First-principles data

| compound | space group | method | result |
|---|---|---|---|
| ScMgNiIr | F-43m, No. 216 | DFT (r2SCAN) | interband imaginary permittivity ε″ at 3 eV 8.6; interband imaginary permittivity ε″ at 5 eV 11 |
| LaCrAl4 | Pmma | DFT (r2SCAN) | electronic density of states at the Fermi level N(EF) 0.28 per eV per atom |
| KScSnBr6 | P-31c, No. 163 | r2SCAN+rVV10 | nearest-neighbour bond length d(Sc–Br) 2.66 Å; nearest-neighbour bond length d(Sn–Br) 2.96 Å; nearest-neighbour bond length d(K–Br) 3.22 Å |
| Th5Pb3 | P63/mcm, No. 193 | DFT (r2SCAN) | electron occupation of the 6d subshell per thorium atom 2.9; mean energy of the filled thorium 6d states measured from the Fermi level -1.53 eV; electron occupation of the 5f subshell per thorium atom 0.4; mean energy of the filled thorium 5f states measured from the Fermi level -1.14 eV; electron occupation of the 6s subshell per lead atom 1.4; mean energy of the filled lead 6s states measured from the Fermi level -8.71 eV |
| Mg4NiPtIn2 | P-6m2 | DFT (r2SCAN) | average QTAIM atomic volume of Mg 7.1 Å3; average QTAIM atomic volume of Ni 31.1 Å3; average QTAIM atomic volume of Pt 39.0 Å3; average QTAIM atomic volume of In 26.9 Å3 |
| PrIr3B2 | P6/mmm, No. 191 | DFT (r2SCAN) | shear modulus G 76.2 GPa; E 206 GPa; lateral contraction ratio ν 0.35; mass per unit volume 14.8 g cm⁻³; K 207 GPa; universal anisotropy 15 |
| ZnGa2AlAs4 | I-42m, No. 121 | DFT (r2SCAN) | cell volume per atom 22.6 Å3/atom |
| Ba2InSn7 | P-4m2, No. 115 | DFT (r2SCAN) | L* 83; a* 0.00; b* value -2; CIELAB chroma C* 2 |
| Ta2Fe3Rh | P63/mmc | DFT (r2SCAN) | largest sphere-integrated spin magnetisation 2.61 μ_B; ΔE (lowest non-altermagnetic order minus lowest altermagnetic order) -202 meV per magnetic atom |
| K2CoS2 | Ibam, No. 72 | r2SCAN+rVV10 | potassium electric field gradient (Vzz) -1.36 ×10²¹ V/m²; EFG asymmetry parameter η at the K site 0.52; magnitude of CQ(K) 1.99 MHz; highest NQR transition frequency for K 1.04 MHz; cobalt electric field gradient (Vzz) -1.54 ×10²¹ V/m²; EFG asymmetry parameter η at the Co site 0.53 |
| YFeC2 | Amm2, No. 38 | DFT (r2SCAN) | electron occupation of the 4d subshell per yttrium atom 1.9; mean energy of the filled yttrium 4d states measured from the Fermi level -3.58 eV; electron occupation of the 3d subshell per iron atom 6.6; mean energy of the filled iron 3d states measured from the Fermi level -2.64 eV; electron occupation of the 2p subshell per carbon atom 3.3; mean energy of the filled carbon 2p states measured from the Fermi level -5.09 eV |
| Hg4TeS3 | Pmn21 | r2SCAN+rVV10 | average QTAIM atomic volume of Hg 26.2 Å3; average QTAIM atomic volume of Te 37.6 Å3; average QTAIM atomic volume of S 26.3 Å3 |
| Bi5CoFe4O15 | P1, No. 1 | r2SCAN+U shifted to the HSE06 gap | direct absorption onset at α = 1 μm⁻¹ 3.32 eV; calculated absorption onset energy minus bandgap 0.21 eV; direct absorption onset at α = 10 μm⁻¹ 3.44 eV; 589 nm absorption coefficient due to k-conserving transitions 0.00 per μm; ideal solar cell efficiency for a 0.5 μm thick absorber with direct absorption only 2.2 % |
| Ca2CuF6 | P42/mnm, No. 136 | DFT (r2SCAN) | density of states effective mass for electrons 9.5 m₀; conduction band effective density of states Nc at room temperature 7.4e+20 cm⁻³; separation between the lowest conduction band and the next one of the same spin 0.00 eV; E_CBM(opposite spin) − E_CBM 3.46 eV; hole effective mass 39 m₀; density-of-states mass md* for holes 26 m₀ |
| Ca2PdCu4Ge3 | P-4m2, No. 115 | DFT (r2SCAN) | unscreened Drude plasma energy 4.86 eV; lowest principal unscreened plasma frequency 2.70 eV; lowest plasmon energy 13.84 eV; localized surface plasmon resonance quality factor −ε1/ε2 at 633 nm 0.74; total solar absorptance of an opaque surface 35 %; visible light transmittance of a 10 nm film 39 % |
| Y3RuPt2 | P4/mmm | DFT (r2SCAN) | cell volume per atom 20.5 Å3/atom |
| Mg3Pt4Ge4 | Immm, No. 71 | DFT (r2SCAN) | Fermi-level DOS projected onto Pt 5d orbitals (per eV per Pt atom) 0.18; Fermi-level DOS projected onto Ge 4s orbitals (per eV per Ge atom) 0.072; Fermi-level DOS projected onto Ge 4p orbitals (per eV per Ge atom) 0.31 |
| Zr3Pt3ZnAl2 | Amm2 | DFT (r2SCAN) | average net Bader charge per Zr atom 1.74 e; average net Bader charge per Pt atom -2.82 e; average net Bader charge per Zn atom -0.04 e; average net Bader charge per Al atom 1.64 e |
| MgIr5Al4 | P4/mmm, No. 123 | DFT (r2SCAN) | Fermi-level DOS projected onto Ir 5d orbitals (per eV per Ir atom) 0.14; Fermi-level DOS projected onto Al 3p orbitals (per eV per Al atom) 0.061 |
| Li2Sr2UTe5 | C2/m | r2SCAN+rVV10 | electron effective mass me* along the b direction 2.0 m₀; effective mass mn* for electrons 8° away from [101] 41 m₀ |
| Y4AgInO | Cmcm, No. 63 | DFT (r2SCAN) | reflectance trough wavelength 390 nm; minimum reflectance of the dip 36 % |
| PbCr5S8 | C2/m, No. 12 | DFT (r2SCAN) | Fermi-level DOS projected onto Pb 6s orbitals (per eV per Pb atom) 0.029; Fermi-level DOS projected onto Pb 6p orbitals (per eV per Pb atom) 0.39; Fermi-level DOS projected onto Cr 3d orbitals (per eV per Cr atom) 0.37; Fermi-level DOS projected onto S 3p orbitals (per eV per S atom) 0.060 |
| ordered Ba0.5Sr0.5Y2CuO5 | Pmc21, No. 26 | r2SCAN+U | cell volume per atom 13.5 Å3/atom |
| MgAuF5 | P-1, No. 2 | DFT (r2SCAN) | rate of change of the band gap with pressure 27.6 meV/GPa; calculated derivative of the band gap with respect to ln V -0.89 eV; calculated dE_g^dir/d ln V -0.53 eV; K 32.4 GPa |